Formula, Case, Method, WBI(Ge–N_leaving), IAO charge on the central Ge atom [e], Intrinsic atomic orbital (IAO) charge of the departing nitrogen [e]
third transition state in the aqueous cleavage of the Ge-N bond of Ge(OH)3-NHGeH3 (a cluster model of germanium oxynitride) by H2O2 (keeping its O-O bond), "3 further explicit waters, etchant at 1 mol/L, associative path; at this point: Ge-O breaks", ωB97M-V/SMD//B3LYP-D4, 0.53, 1.67, -0.84